LAK on r2SCAN geometries run on amorphous indium gallium oxide with an atomic In:Ga ratio of 1:1, In atom (neighbours O at 2.08, 2.08, 2.09, 2.10 and 2.26 Å; nearest metal Ga at 3.29 Å; 6.06 Å from the defect) at an O vacancy holding one H (charge 0; as H on metal; the missing O was bonded to 2 In and 1 Ga; nearest metals Ga at 1.8 Å, In at 2.3 Å, In at 2.6 Å, In at 3.7 Å and In at 3.7 Å) (remark: a learned potential made the glass; it may ionize in a larger cell; this form is never the stable one in HSE06) finished: s-like net spin within the atom's PAW radius = 0.003 electrons, α minus β p-electron population in the atom's PAW sphere = 0.001 electrons, nd↑ − nd↓ in the atom's PAW sphere = 0.000 electrons
transition-state theory on ωB97M-V//r2SCAN+rVV10 run on clean a-Al2O3 surface, bis(ethylcyclopentadienyl)ruthenium adsorbed on a full inhibitor layer of (dimethylamino)trimethylsilane (bound by SiMe3(NMe2) → SiC4H12N* + CH3*; 0.9 per nm²), simulation cell cross-section 1.11 nm² (remark: not checked against measurements; one patch of a glass that a learned potential made; with estimated vibrations) finished: activation energy of non-dissociative desorption at 250 °C (Arrhenius) = 1.28 eV, log10 k_des (k_des in s⁻¹) for desorption of the intact molecule at 150 °C = 3.0, log10 k_des (k_des in s⁻¹) for desorption of the intact molecule at 250 °C = 5.9, log10 k_des (k_des in s⁻¹) for desorption of the intact molecule at 350 °C = 7.9
rev-vdW-DF2//r2SCAN+rVV10 run on clean Mo(110) surface, reaction PhSH → SPh* + H* (by S-H scission; PhSH = benzenethiol), simulation cell cross-section 1.12 nm² (remark: not checked against measurements) finished: ΔEr for forming the adsorbed products from the non-interacting reactants = -5.12 eV
DFT-r2SCAN run on wurtzite-structure AlN with 12.5% of its cation sites occupied by Sc, σ = 0, Al42Sc6N48 SQS (one configuration), homogeneous P reversal, wurtzite → h-BN-like → inverted wurtzite (remark: not checked against measurements) finished: polarization reversal barrier = 173.4 meV per formula unit, energy of the switched state relative to the initial state, with the dopant sites unchanged = 1.2 meV per formula unit